First-principles data

Er4YAl15 intermetallic (R-3m, No. 166) | DFT (r2SCAN) | ħω_max: 40 meV
molybdenum cobalt phosphide (MoCoP2) (P63/mmc, No. 194) | DFT (r2SCAN) | ħω_max: 53 meV
ScPd intermetallic (Pm-3m, No. 221) | DFT (r2SCAN) | ħω_max: 34 meV
Bi3Se4 (R-3m) | PBEsol+SOC | ħω_max: 19 meV
BaLa2Te3 (P-3m1) | DFT (r2SCAN) | ħω_max: 18 meV
cobalt nickel silicide (Co7NiSi16) (Fm-3m, No. 225) | DFT (r2SCAN) | ħω_max: 50 meV
BaAuGa (P213) | DFT (r2SCAN) | ħω_max: 25 meV
platinum lead silicide (Pt5PbSi) (P4/mmm, No. 123) | DFT (r2SCAN) | ħω_max: 47 meV
Ca2Ni2Rh intermetallic (Immm, No. 71) | DFT (r2SCAN) | ħω_max: 31 meV
ScAu3 (Pmmn) | DFT (r2SCAN) | ħω_max: 27 meV
HfRh3Zn2 intermetallic (P-3m1, No. 164) | DFT (r2SCAN) | ħω_max: 28 meV
SrIr2In2 intermetallic (I4/mmm, No. 139) | DFT (r2SCAN) | ħω_max: 27 meV
CuCo2S4 (Fd-3m) | DFT (r2SCAN) | ħω_max: 51 meV
super-Cmcm InSb | DFT (r2SCAN) | ħω_max: 19 meV
titanium oxide (Ti6O) (P-31c, No. 163) | DFT (r2SCAN) | ħω_max: 64 meV
calcium silver silicide (Ca2AgSi3) (Fmmm, No. 69) | DFT (r2SCAN) | ħω_max: 60 meV